First-principles data

When the (11-20) surface of InGaPAs (R3m) (8.3 Å film) is calculated with MACE-MPA-0 (machine-learned potential), the surface energy σ is 0.49 J/m^2.
We ran DFT (PBEsol) on Cu3Au-type Pt$_3$Cd(111) (t$_{film}$ = 11.5 Å) and found that its surface energy σ is 1.46 J/m^2.
When a (110) slab of Ta$_2$MoCo intermetallic (Fm-3m, no. 225) (t$_{film}$ = 4.5 Å) is calculated with EAM (force field), the surface energy σ is 2.00 J/m^2.
We ran DFT (r2SCAN) on a (11-20) slab of ZnSnBi$_2$ intermetallic (R3m, no. 160) (t$_{film}$ = 4.6 Å) (remark: doubtful: it includes the strain energy of another functional's geometry) and found that its surface energy σ is 0.35 J/m^2.
We ran DFT (LDA) on the (11-20) surface of MnFeNi (P3m1) (6.1 Å film) (remark: doubtful: it includes the strain energy of another functional's geometry) and found that its surface energy σ is 3.78 J/m^2.
When a (100) slab of TiTaN (titanium tantalum nitride) (Cmmm, no. 65) (t$_{film}$ = 3.5 Å) is calculated with PET-OMat-S (machine-learned potential), the surface energy σ is 2.27 J/m^2.
When a (100) slab of HfNi$_2$GaAs (hafnium nickel gallium arsenide) (I4mm, no. 107) (t$_{film}$ = 7.6 Å) is calculated with DFT (PBEsol) (remark: doubtful: it includes the strain energy of another functional's geometry), the surface energy σ is 1.35 J/m^2.
When zinc blende CdO(110) (t$_{film}$ = 5.5 Å) is calculated with RPBE+D3 (remark: doubtful: it includes the strain energy of another functional's geometry), the surface energy σ is 0.92 J/m^2. As measured, CdO (Fm-3m) has a mean surface energy of 0.5 J/m² (rough surface enthalpy from heat of dissolution of powder, heat of solution calorimetry).
We ran DFT (LDA) on a (010) slab of PdSe$_2$ (palladium selenide) (Pa-3, no. 205) (t$_{film}$ = 12.5 Å) and found that its surface energy σ is 0.45 J/m^2.
When Nb$_4$C$_2$PS(11-20) (P-6m2, no. 187) (t$_{film}$ = 5.0 Å) is calculated with DFT (PBE), the surface energy σ is 2.05 J/m^2.
We ran SCAN on t-HfO$_2$(100) (t$_{film}$ = 9.0 Å) (remark: doubtful: it includes the strain energy of another functional's geometry) and found that its surface energy σ is 1.81 J/m^2.
When ordered GaP$_{0.5}$As$_{0.5}$(11-20) (P3m1, no. 156) (t$_{film}$ = 3.9 Å) is calculated with PET-OMAD-S (machine-learned potential), the surface energy σ is 0.60 J/m^2.
When δ-TiH$_2$(111) (t$_{film}$ = 10.2 Å) is calculated with DFT (PBE), the surface energy σ is 1.29 J/m^2.
We ran PET-OMat-S+D3(BJ) (machine-learned potential) on ordered In$_{0.6}$Ga$_{0.4}$As$_{0.6}$Sb$_{0.4}$(11-20) (R3m, no. 160) (t$_{film}$ = 6.5 Å) and found that its surface energy σ is 0.62 J/m^2.
We ran DFT (PBE) on the (001) surface of rutile VO2 (P42/mnm) (7.1 Å film) and found that its surface energy σ is 1.23 J/m^2.
When a (100) slab of Cu$_3$Sn intermetallic (Pmmn, no. 59) (t$_{film}$ = 6.5 Å) is calculated with DFT (r2SCAN) (remark: doubtful: it includes the strain energy of another functional's geometry), the surface energy σ is 1.08 J/m^2.